At the r2SCAN level, neutral zirconium on the nickel site (ZrNi) in trigonal Ni2PtZn3Zr3 [P31m] (supercell of 27 atoms) shows a mean outward shift of the defect site's first shell of neighbours of 0.137 Å and a largest shift of a host atom of 0.235 Å.
At the r2SCAN+rVV10 level, a neutral Se vacancy (site 3 of 4) in ZrPtSe2Te2 [P3m1] (36-atom cell) shows a mean outward shift of the defect site's first shell of neighbours of 0.371 Å and a largest shift of a host atom of 0.399 Å.
According to r2SCAN, a neutral titanium vacancy (VTi) in tetragonal Al5RhTi [P4/mmm] (supercell of 28 atoms) has a mean outward shift of the defect site's first shell of neighbours of -0.019 Å and a largest shift of a host atom of 0.042 Å.
According to r2SCAN, a neutral titanium vacancy (VTi) (6-fold site) in monoclinic PdSb5Ti10 [C2] (supercell of 32 atoms) has a mean outward shift of the defect site's first shell of neighbours of -0.119 Å and a largest shift of a host atom of 0.184 Å.
At the r2SCAN level, a neutral gallium vacancy (VGa) in orthorhombic AlAs6Ga2In3 [Pmm2] (supercell of 24 atoms) shows a mean outward shift of the defect site's first shell of neighbours of -0.133 Å and a largest shift of a host atom of 0.246 Å.
According to r2SCAN, neutral zinc on the germanium site (ZnGe) in orthorhombic Cu2GeS2Te2Zn [Fmm2] (supercell of 32 atoms) has a mean outward shift of the defect site's first shell of neighbours of 0.015 Å and a largest shift of a host atom of 0.139 Å.
According to r2SCAN, a neutral gold vacancy (VAu) in tetragonal AuSb2Sn3 [I4/mmm] (supercell of 30 atoms) has a mean outward shift of the defect site's first shell of neighbours of -0.055 Å and a largest shift of a host atom of 0.888 Å.
At the r2SCAN level, neutral titanium on the lanthanum site (TiLa) in tetragonal LaSb2Ti [P4/nmm] (supercell of 32 atoms) shows a mean outward shift of the defect site's first shell of neighbours of -0.122 Å and a largest shift of a host atom of 0.133 Å.
At the r2SCAN level, a neutral Cs vacancy in CsAuCdSe2 [C2/m] (30-atom cell) shows a mean outward shift of the defect site's first shell of neighbours of 0.036 Å and a largest shift of a host atom of 0.288 Å.
At the r2SCAN level, a neutral silicon vacancy (VSi) (site 5 of 5) in trigonal GeSi11 [P31m] (supercell of 36 atoms) shows a mean outward shift of the defect site's first shell of neighbours of -0.087 Å and a largest shift of a host atom of 0.314 Å.
At the r2SCAN+rVV10 level, a neutral tellurium vacancy (VTe) (site 4 of 4) in trigonal NbTe4W [P-3m1] (supercell of 48 atoms) shows a mean outward shift of the defect site's first shell of neighbours of 0.264 Å and a largest shift of a host atom of 0.510 Å.
At the r2SCAN level, a neutral Ge-on-Ir antisite (4-fold site) in La2AgIr3Ge4 [C222] (30-atom cell) shows a mean outward shift of the defect site's first shell of neighbours of 0.164 Å and a largest shift of a host atom of 0.166 Å.
At the r2SCAN level, neutral arsenic on the tin site (AsSn) (8-fold site) in trigonal As2Se6Sn3 [P-3] (supercell of 33 atoms) shows a mean outward shift of the defect site's first shell of neighbours of -0.144 Å and a largest shift of a host atom of 0.225 Å.
According to r2SCAN+D3(BJ), neutral sulfur on the selenium site (SSe) (next to 3 Mo) in hexagonal Mo3S4Se4W [P-6m2] (supercell of 36 atoms) has a mean outward shift of the defect site's first shell of neighbours of -0.035 Å and a largest shift of a host atom of 0.036 Å.
According to r2SCAN, a neutral Zn vacancy (site 2 of 4) in Cd4Zn4S7Te [Pm] (32-atom cell) has a mean outward shift of the defect site's first shell of neighbours of -0.142 Å and a largest shift of a host atom of 0.543 Å.
According to r2SCAN, a neutral oxygen vacancy (VO) (site 1 of 5) in monoclinic Ba2HO6Os [Cm] (supercell of 30 atoms) (remark: not the ground state) has a mean outward shift of the defect site's first shell of neighbours of -1.126 Å and a largest shift of a host atom of 1.167 Å.
According to r2SCAN, a neutral boron vacancy (VB) in tetragonal BPd4Pt2Y2 [I4/mmm] (supercell of 36 atoms) has a mean outward shift of the defect site's first shell of neighbours of -0.069 Å and a largest shift of a host atom of 0.098 Å.
At the r2SCAN level, a neutral Te vacancy (site 6 of 7) in Cd3Zn4Te7 [R3m] (42-atom cell) shows a mean outward shift of the defect site's first shell of neighbours of -0.422 Å and a largest shift of a host atom of 0.706 Å.
At the r2SCAN level, neutral magnesium on the aluminum site (MgAl) in hexagonal AlB8Mg2Ta [P6/mmm] (supercell of 48 atoms) shows a mean outward shift of the defect site's first shell of neighbours of 0.024 Å and a largest shift of a host atom of 0.035 Å.
At the r2SCAN level, neutral bromine on the chlorine site (BrCl) in trigonal Br2ClCs3 [P-3m1] (supercell of 24 atoms) shows a mean outward shift of the defect site's first shell of neighbours of 0.072 Å and a largest shift of a host atom of 0.072 Å.
According to r2SCAN, a neutral Y-on-Sc antisite (site 5 of 6) in YSc6GaN8 [Pmm2] (32-atom cell) has a mean outward shift of the defect site's first shell of neighbours of 0.065 Å.
According to r2SCAN, a neutral palladium vacancy (VPd) (site 1 of 5) in tetragonal MgPd12Zr3 [P4/mmm] (supercell of 32 atoms) has a mean outward shift of the defect site's first shell of neighbours of -0.017 Å and a largest shift of a host atom of 0.031 Å.
According to r2SCAN, a neutral boron vacancy (VB) (site 2 of 3) in rhombohedral B7ClFe3O13 [R3c] (supercell of 48 atoms) has a mean outward shift of the defect site's first shell of neighbours of 0.263 Å and a largest shift of a host atom of 0.482 Å.
At the r2SCAN+D3(BJ) level, a neutral sulfur vacancy (VS) (next to 2 Hf and 1 Zr) in monoclinic Hf3S2Se6Zr [Cm] (supercell of 36 atoms) shows a mean outward shift of the defect site's first shell of neighbours of 0.379 Å and a largest shift of a host atom of 0.382 Å.
At the r2SCAN level, a neutral nickel vacancy (VNi) (site 1 of 3) in orthorhombic Al6CoCu2Ni3 [Amm2] (supercell of 24 atoms) shows a mean outward shift of the defect site's first shell of neighbours of -0.019 Å and a largest shift of a host atom of 0.044 Å.
According to r2SCAN, a neutral O vacancy in BiSO [I4/mmm] (30-atom cell) has a mean outward shift of the defect site's first shell of neighbours of -0.006 Å and a largest shift of a host atom of 0.058 Å.
At the r2SCAN level, a neutral yttrium vacancy (VY) in monoclinic Al2N4ScY [P2/m] (supercell of 32 atoms) shows a mean outward shift of the defect site's first shell of neighbours of 0.035 Å and a largest shift of a host atom of 0.146 Å.
At the r2SCAN level, neutral bismuth on the calcium site (BiCa) in tetragonal BiCCaLa2 [P4/mmm] (supercell of 30 atoms) shows a mean outward shift of the defect site's first shell of neighbours of 0.150 Å and a largest shift of a host atom of 0.408 Å.
At the r2SCAN level, a neutral Ca-on-Ba antisite (site 1 of 5) in Ba5Ca [Amm2] (36-atom cell) shows a mean outward shift of the defect site's first shell of neighbours of -0.073 Å and a largest shift of a host atom of 0.089 Å.
According to r2SCAN, a neutral K vacancy in K2MnI5 [I4mm] (32-atom cell) has a mean outward shift of the defect site's first shell of neighbours of 0.186 Å and a largest shift of a host atom of 0.260 Å.
According to r2SCAN, neutral cobalt on the titanium site (CoTi) (site 2 of 3) in rhombohedral Co7Nb3Ti3 [R3m] (supercell of 52 atoms) (remark: doubtful) has a mean outward shift of the defect site's first shell of neighbours of -0.042 Å and a largest shift of a host atom of 0.208 Å.
At the r2SCAN level, neutral sulfur on the mercury site (SHg) (site 1 of 2) in trigonal Hg2S5SeZn4 [P3m1] (supercell of 36 atoms) shows a mean outward shift of the defect site's first shell of neighbours of -0.021 Å and a largest shift of a host atom of 0.981 Å.